DFT results

| formula | case | method | remark | result |
|---|---|---|---|---|
| (101) face of alpha-cristobalite SiO2 carrying 4.9 hydroxyls per square nanometre as single silanols | Si atom (in C6H15O3Si; bonded to 3 O, and to O of the surface) of the adsorbed product of the step O-H* + Si(OEt)4 → O-Si(OEt)3* + EtOH, areal coverage of 0.61 per square nanometer | r2SCAN on r2SCAN+rVV10 geometries | the product may have lower forms | Bader charge of Si (ground state) 3.21 e; Bader charge of Si (with the core hole, counting its charge) 3.45 e; adsorbate's gain of Bader electrons with the core hole (which overstates the charge transfer) 0.21 |
| NH2- and H-passivated Si(100)-2×1 (one of each per dimer, NH2 lining one side of the row and H the other) | surface Si atom (bonded to N and 2 Si, and to O of the adsorbate; 1.8 Å below the adsorbate-free surface's top heavy atom) beside reacted MoO2Cl2 (split into Cl2MoO (on N) and O (on Si)), areal coverage of 0.85 per square nanometer | r2SCAN on r2SCAN+rVV10 geometries | other products may be lower | Bader charge of Si (ground state) 1.29 e; Bader charge of Si (with the core hole, counting its charge) 0.66 e |
| NH2- and NH-covered beta-phase Si3N4(10-10) (4.5 and 4.5 per nm², respectively) | surface Si atom (bonded to 3 N, and to O of the adsorbate; 1.8 Å below the adsorbate-free surface's top heavy atom) beside reacted atomic O (turned into H2NO (with NH2 from the slab, on Si)), areal coverage of 0.76 per square nanometer | r2SCAN on r2SCAN+rVV10 geometries | other products may be lower | Bader charge of Si (ground state) 3.11 e; Bader charge of Si (with the core hole, counting its charge) 3.14 e |